Simulation summary

a-Al2O3 slab with 7.2 surface OH per nm², H2 adsorbed on a full inhibitor layer of acetic acid (bound by AcOH + OH* → C2H3O2* + H2O; 5.4 per nm²), 1.11 nm² slab cell, gas phase at 10 Pa / transition-state theory on optB88-vdW//r2SCAN+rVV10 (remark: r2SCAN+rVV10 missed its lab check on layers' densities and losses; one patch of a glass that a learned potential made; the reference surface relaxed to a lower form; the slab has a lower form) / log10 θ_mol,eq (fractional, non-reactive) at 250 °C: -7.5
fluorinated monoclinic ZrO2(-111), with 18.0 F per nm², band of the Zr-F stretch of F bonded to Zr (6 modes per cell), lateral cell size 1.3 nm² / DFT-PBEsol (remark: not checked against measurements) / absolute IR intensity A per cell (E-field perpendicular to the surface): 280 km/mol
fragmentation of CBr into carbon and bromine atoms in the vapor phase / r2SCAN-D4//ωB97X-D3(BJ) (remark: not checked against measurements) / bond dissociation energy (BDE) at 0 K: 3.59 eV
amorphous 5:1:3 indium-gallium-zinc oxide, In atom (with a share of the trapped electrons; neighbours O at 2.03, 2.23, 2.25, 2.25 and 2.30 Å; nearest metal Zn at 2.79 Å; 2.03 Å from the defect) at an O vacancy (charge 0; the missing O was bonded to 3 In and 1 Zn; nearest metals Zn at 1.6 Å, In at 2.0 Å, In at 2.2 Å, In at 2.4 Å and In at 3.6 Å) / LAK ΔSCF on r2SCAN geometries (remark: not checked against measurements; a learned potential made the glass; it may ionize in a larger cell) / In 3d binding energy relative to the average for indium in the defect-free film: -0.74 eV
monoclinic hafnia, (F_{O} + Sn_{Hf}) complex, charge -1, on the O site with 3 Hf at 2.04 to 2.14 Å, atom: Hf with 6 O at 2.04 to 2.22 Å and 1 F at 2.19 Å, 2.2 Å from the defect / DFT-r2SCAN / ground-state Bader charge of Hf: 2.65 e / defect-induced change in the Bader charge on hafnium: 0.00 e
OH-terminated α-cristobalite SiO2(101) bearing 4.9 single Si–OH groups per square nanometer, C atom (in C6H17N2OZr; bonded to 3 H and N; C-N 1.45 Å) of the adsorbed product of the step O-Zr(NEtMe)3* + H2O → O-Zr(NEtMe)2(OH)* + HNEtMe (earlier: Zr(NEtMe)4 binds at O-H and loses NEtMe as HNEtMe), adsorbed at a surface density of 0.61 × 10¹⁴ per cm² / r2SCAN ΔSCF on r2SCAN+rVV10 geometries (remark: not checked against measurements; the product may have lower forms) / ΔBE(C 1s) vs. C bonded to 3 H and N in Zr(NEtMe)4(g): 0.41 eV / initial-state part of the C 1s shift (relative to C bonded to 3 H and N in gaseous Zr(NEtMe)4): 0.73 eV / final-state (screening) part of the C 1s shift (relative to C bonded to 3 H and N in gaseous Zr(NEtMe)4): -0.32 eV
Cl + Pb system (two neutral atoms in free space), lowest-energy electronic solution found, vs. two non-interacting atoms / scalar-relativistic Hartree-Fock (remark: not checked against measurements; lacks spin-orbit coupling, which matters here) / interatomic potential energy U(r) at r = 1.6 Å: 14.40 eV / interatomic potential energy U(r) at r = 1.8 Å: 4.557 eV / interatomic potential energy U(r) at r = 2 Å: 0.059 eV / interatomic potential energy U(r) at r = 2.2 Å: -1.808 eV
acetylacetone (enol) adsorbed on fluorinated rutile TiO2(110), with 5.2 terminal F and 5.2 bridging F per nm², coverage 0.87 per nm², intact / RPBE-D3//r2SCAN+rVV10 (remark: not checked against measurements; the gap nearly closes, so it's sensitive to the cell and method; depends on the slab's thickness; the surface is metastable, as it has a lower form) / adsorption energy (negative if bound): -0.54 eV
hexagonal boron nitride, Mo_{i} defect / DFT-HSE06 (remark: a lower state may be missing; less sure for a partly filled d or f shell; the host's gap may be too narrow; this method missed its lab check) / transition level ε(2+/+) measured from the VBM: 1.07 eV / transition level ε(2+/+) measured down from the CBM: 4.45 eV / transition level ε(+/0) measured from the VBM: 2.74 eV / transition level ε(+/0) measured down from the CBM: 2.77 eV
oxygen vacancy in amorphous InGaZnO4, average over 4 sites, each O site surrounded by 3 In + 1 Zn / DFT-HSE06 (remark: a learned potential made the glass; not checked against measurements) / minimum one-hop energy barrier for vacancy migration, charge +2: 0.92 eV
amorphous 2:2:1 indium-gallium-zinc oxide, O atom (bonded to 2 Ga and 1 Zn at 1.86 to 1.99 Å), quenched structure 4, no defects / DFT-r2SCAN (remark: such values missed their lab check; a learned potential made the glass) / C_Q (e²qQ/h) of ¹⁷O: 5.51 MHz / electric field gradient asymmetry parameter: 0.55
otherwise H-covered 4H-SiC(0001), reaction SiHCl3(g) → SiCl3* + H* (dissociative adsorption) at two neighbouring top atoms (bare Si and bare Si), 0.98 nm² cell / r2SCAN+rVV10 (remark: its electronic state is in doubt) / change in activation energy on including ZPE, with the adsorbed state as the initial state: -0.07 eV / difference in zero-point energy between the transition state and the separated reactants: -0.07 eV / change in zero-point energy on adsorption, before reaction: 0.00 eV / change in the product's energy relative to the separated reactants on including ZPE: 0.04 eV
clean β2(2×4) reconstruction of InAs(001), reaction 2 As (top layer) → As2(g) + a dimer vacancy (desorption of a group V dimer) at the two atoms of one dimer (bare As and bare As), topmost dimer, cell area 2.96 nm² / r2SCAN+rVV10 (remark: not checked against measurements; for the first to leave a perfect terrace; no saddle was found) / barrier height: 2.94 eV
(0001) surface of β-Si3N4 bearing 6.0 NH2 and 6.0 NH per square nanometer, band of the rock of NH2 bonded to Si (7 modes per cell) at the reacting site before the step N-H* + MoCl5 → N-MoCl4* + HCl, lateral cell size 1.5 nm² / r2SCAN+rVV10 (remark: such values missed their lab check in r2SCAN+rVV10) / harmonic frequency ω of the band's lowest-frequency mode: 848 cm^-1 / highest harmonic normal-mode frequency within the band: 910 cm^-1 / harmonic wavenumber for polarization perpendicular to the surface: 878 cm^-1 / harmonic vibrational frequency (E ∥ surface): 865 cm^-1
bare Rh(111), Cl atom (in CH3Cl2Si; bonded to Si, and to Rh of the surface; one of 2 alike) of reacted SiMeCl3 (split into CH3Cl2Si (on Rh) and Cl (on Rh)), coverage 1.01 per nm² / RPBE ΔSCF on r2SCAN+rVV10 geometries (remark: its lab check passed, but had no case like this; other products may be lower) / binding energy of the Cl 2p3/2 photoemission line (zero at the Fermi level, calibrated using one measured line): 199.06 eV
reaction C2HF5(g) + e⁻ → CF3(g) + CHF2⁺(g) + 2e⁻, parent molecule: pentafluoroethane / PBE0-D3(BJ)//ωB97X-D3(BJ) / thermochemical threshold Eth(0 K): 12.64 eV